rhombohedral Ba2 Mn1 O6 Ti1 (R-3m) by r²SCAN+U shifted to the HSE06 gap → refractive index at 589 nm (E ⊥ c) 2.36, c-axis refractive index at 589 nm 2.46
AgVI3 (R-3) by r²SCAN+U+rVV10 shifted to the HSE06 gap → refractive index at 589 nm (E ⊥ c) 2.34, c-axis refractive index at 589 nm 2.19